Simulation summary

* InGaAlP3 in P3m1: DFT-PBEsol electron effective mass 0.13 m0
* BiAlO3 in R3m, at 7.5 GPa: DFT-PBEsol electron effective mass 0.27 m0
* GeCrTe3, freestanding sheet: DFT (LDA) (remark: doubtful: the gap is so narrow that the bands may be inverted) electron effective mass 0.73 m0
* K2AuAs in Cmcm, (001)-plane biaxial strain: +1%: DFT-PBE electron effective mass 0.28 m0